Crystal	System	Theory	Remark	Result
neutral Si–Ge bond hydrolysis in SiH2(GeH3)–GeH3 (SiGe cluster model) in water	direct pathway with no adduct intermediate, in pure water, 4 extra water molecules treated explicitly	ωB97M-V/SMD//B3LYP-D4	this method missed its lab check	G(reactant complex) − G(separated reactants) at 25 °C 22.0 kJ/mol; TS1 Gibbs energy at 25 °C referenced to the separated reactants (silicon–oxygen bond formation, silicon–germanium bond cleavage and hydrogen transfer) 119.2 kJ/mol; Gibbs free energy of the intermediate (bond cleaved, new group on the central atom) relative to the separated reactants at 25 °C 96.8 kJ/mol; G_rel of the 2nd TS (2 H transfers, T = 25 °C, zero at isolated reactants) 105.9 kJ/mol; relative Gibbs energy of the post-reaction complex (25 °C, separated reactants as zero) -27.8 kJ/mol
Si–F bond cleavage in Si(OH)3-F by OH⁻ in aqueous solution	2 additional explicit water molecules, 1 M etchant, associative mechanism	r2SCAN-D4/SMD//B3LYP-D4	this method missed its lab check	G(reactant complex) − G(separated reactants) at 25 °C -36.8 kJ/mol; activation free energy ΔG‡ from the isolated reactants to TS1 at 25 °C (H transfer with formation of the Si-O bond) 8.5 kJ/mol; Gibbs free energy change for forming the intermediate adduct from the separated reactants at 25 °C -30.9 kJ/mol; Gibbs free energy of TS2 (Si–F bond cleavage) relative to the separated reactants at 25 °C -25.6 kJ/mol; relative Gibbs energy of the post-reaction complex (25 °C, separated reactants as zero) -53.1 kJ/mol
splitting of the silicon–chlorine bond of Si(SiH3)3–Cl (a cluster mimicking silicon etched with a halogen) by OH⁻ in water	no extra explicit H2O, [etchant] = 1 M, direct route, no adduct	r2SCAN-D4/SMD//B3LYP-D4	this method missed its lab check; with so few waters the separated reactants lie too high, so the etchant seems too reactive	G(reactant complex) − G(separated reactants) at 25 °C 16.4 kJ/mol; relative Gibbs energy of the post-reaction complex (25 °C, separated reactants as zero) -131.2 kJ/mol
reaction in which Br2 in water oxidizes the indium–phosphorus bond of the InP model cluster In(OH)2(H2O)-PH2	3 more waters included explicitly, 1 mol dm⁻³ etchant, oxidation proceeds stepwise	ωB97M-V/C-PCM//B3LYP-D4	this method missed its lab check; includes the metal's uptake of water; the metal may hold too few waters	G(reactant complex) − G(separated reactants) at 25 °C -4.2 kJ/mol; G(INT1) − G(separated reactants), intact bond, split oxidant, metal with no new group other than water, 25 °C -173.3 kJ/mol; G(INT2) − G(separated reactants), bond intact, oxidant split, no new ligand other than H2O on the metal, 25 °C -183.2 kJ/mol; Gibbs free energy change from the isolated reactants to transition state 3 (indium–phosphorus bond scission) at 25 °C -169.8 kJ/mol; relative Gibbs energy of the post-reaction complex (25 °C, separated reactants as zero) -313.2 kJ/mol